DFT results

* monoclinic Sc₄N₃F₃ (C2): DFT (PBE) hole conductivity effective mass (directional harmonic mean) 2.470 m₀